When SiMe3Cl adsorbed on Ru(0001), with a quarter layer of O in hcp hollows (2×2) (coverage 0.99 per nm², intact) is calculated with r²SCAN+rVV10 (remark: not checked against measurements; at best metastable, as a reacted form is lower in r2SCAN+rVV10), the adsorption energy (negative if bound) is -1.00 eV.
We ran HSE06 ΔSCF on r²SCAN+rVV10 geometries on a surface Zr atom (bonded to 7 O; 1.4 Å below the surface's top heavy atom; one of 3 alike) of bare monoclinic ZrO2(-111) (remark: its lab check passed, but had no case like this; its calibration, in a metal, may not carry over; less sure for a transition metal in a compound) and found that its core-level Zr 3d5/2 binding energy (from the vacuum level, calibrated to one measured line) is 186.52 eV.
When gaseous Ir(hfac) (name: (hexafluoroacetylacetonato)iridium) is calculated with ωB97M-V without VV10//ωB97X-D3(BJ), the dipole moment is 1.39 D.
We ran DFT (r2SCAN) on a Zn atom (bonded to 4 O; 3.49 Å from the defect) at interstitial H (charge -1; as H on metal; nearest metals Zn at 1.8 Å, Ga at 1.8 Å, In at 2.1 Å, In at 2.7 Å and Zn at 3.1 Å) in am-InGaZnO4 (remark: not checked against measurements; a learned potential made the glass; usually not the lowest form at this charge; without the cell's charged background, about 0.2 eV higher per unit of positive charge; with the core hole its sign may differ) and found that its initial-state Zn 1s binding-energy shift (relative to its element's mean in the defect-free film) is -0.02 eV and its initial-state Zn 1s binding-energy shift (relative to the same atom without the defect) is -0.07 eV.
We ran r²SCAN on r²SCAN+rVV10 geometries on Y substituting for Hf at the 180° domain wall on (010) in ferroelectric orthorhombic (Pca2_1) Hf0.5Zr0.5O2 (with the tetragonal pattern reversed and the polar layers in register, which is locally Pbca, cations ordered in planes that alternate along c, at +1% biaxial strain across the polar axis, charge -1, defect at (0, 0, 0) of the non-polar parent's cell, one defect per 53 Å² of wall, wall moving with oxygen crossing the cation plane) (remark: not checked against measurements) and found that its barrier for the same area of wall without the defect is 0.820 eV.
When the vacancy-mediated Ti self-diffusion jump in TiAl (space group P4/mmm, no. 123) (2.81 Å jump with fractional vector 1, 0, 0) is calculated with DFT (PBEsol) (remark: not checked against measurements; not relaxed in its magnetic state), the energy barrier is 1.12 eV.
When one He atom in H-free amorphous silicon oxycarbide with 9 at.% C (Si42C10O64 model) (at one cell's lowest site, centred 2.97 Å from the nearest atom of the undisturbed glass, closest contacts He to O 2.98 Å and He to O 3.07 Å) is calculated with r²SCAN+rVV10 (remark: not checked against measurements; the glass is a bond-switching model), the solution energy (from the free gas, negative if bound) is -0.05 eV and the zero-point correction to the solution energy is 0.02 eV.
We ran r²SCAN+rVV10 on a single Mo adatom on Rh(100) (remark: the program warned about an electronic state) and found that its energy change on exchange with a surface atom is -0.539 eV.
When the aqueous reaction H2O + SiH(OH)(SiH3)(SnH3) → Si(OH)2(SiH3)(SnH3) + H2 (undissociated molecules at 1 mol/L in pure water, no explicit solvent) is calculated with DLPNO-CCSD(T)/CBS//B3LYP-D4 plus ωB97M-V/SMD solvation (remark: checked against only a few measurements), the Gibbs energy of reaction at 25 °C is -71.7 kJ/mol.
When interstitial O in amorphous In-Ga-O with an In/Ga atomic ratio of 2/1 (at a site where it rests at charge 0 as a peroxide ion, with O bonded to In at 2.26 Å, In at 2.35 Å, and O bonded to Ga at 1.93 Å, In at 2.21 Å, In at 2.40 Å) is calculated with hybrid DFT (HSE06) (remark: a learned potential made the glass; not checked against measurements, and a related check on crystals missed; a single hole may be bound too weakly; one site in one model), the transition level below conduction band (0/-1) is 1.05 eV and the transition level above valence band (0/-1) is 1.52 eV.
We ran r²SCAN-D4//PBE0-D3(BJ) on the gas-phase reaction InCl3 + NH3 → InCl2(NH2) + HCl (remark: not checked against measurements) and found that its reaction enthalpy at 298 K is 89.0 kJ/mol.
We ran DD-PBE0 on interstitial H in amorphous In-Ga oxide (In:Ga = 1:5) (mean over sites) (remark: a learned potential made the glass; not checked against measurements) and found that its transition level below conduction band (+1/-1, counting only the hydride at -1) is -0.02 eV.